Simulation summary

AlLa2MnO6 in R-3 / r2SCAN meta-GGA / ΔEf -3.26 eV per atom